PBEsol gives C15b MgLaNi4 an enthalpy of formation of -0.30 eV/atom. r2SCAN-L gives LuFCl2 (C2/c) an enthalpy of formation of -3.02 eV/atom. BEEF-vdW gives BeZnSnPbAs4 (I-4) an enthalpy of formation of -0.09 eV/atom. HSE06+D3(BJ) gives Hg2SbI2 (P-1) an enthalpy of formation of -0.43 eV/atom.